First-principles data

[DD-PBE0 on HSE06 geometries] rutile TiO2, Os substitutional on Ti, charge +2, spin 1, about C2h symmetry, nucleus: Ti with 6 O at 1.92 to 2.01 Å, 3.6 Å from the atom with the most spin, mean of 2 alike (remark: hardly checked against measurements for such a metal): A_iso(⁴⁷Ti) = -1.18 MHz, ⁴⁷Ti anisotropic hyperfine coupling b (A∥ = a + 2b) = -0.23 MHz